Simulation summary

At the HSE06 level, tetragonal MoZrO₄ (I4₁/amd) shows a calculated band gap of 2.95 eV.

According to HISS, a (100) slab of tetragonal Ni₃GeSe₄ (I4̄2m) (8.1 Å thick film) has a calculated band gap of 0.00 eV.